Calculated properties

V2O2ClBr (space group Pmm2)
functional: LDA
net spin moment: 0.67 μB per atom

Cd2PCl, (11-20) slab, about 9 Å thick, orientation given in the ordered crystal's axes, with antimony in place of the outermost phosphorus
functional: HSE06@PBE
computed E_gap: 1.46 eV

AgIn (11-20) (space group P3m1), film thickness 7.8 Å
functional: PBEsol
remark: doubtful
DOS near EF (about ±0.2 eV): 0.342 states/eV per atom

L12 Pd3Fe (space group Pm-3m), Fe_Pd^{0}, calculated in a cell of 32 atoms
functional: PBEsol
DOS near EF (about ±0.4 eV): 0.929 states/eV per atom
degree of spin polarisation around EF: -46.37 %
net spin magnetic moment per cell: 36.48 μB
largest local magnetic moment (spin contribution): 3.302 μB